Simulation summary

cubic copper (Cu) in Fm-3m, No. 225, foreign Zn atom on the (111) crystal face, unreconstructed, with the A step (close-packed, with a square microfacet), on the vicinal (557) surface with terraces 12.4 Å wide, one Zn per 7.6 Å of step, with Zn attached to the step as an adatom; DFT-PBEsol; vertical position with respect to the bulk-terminated step edge (positive upward): -0.11 Å; lateral position relative to the bulk-terminated step edge (lower-terrace side positive): 2.10 Å; minimum Zn-Cu distance: 2.44 Å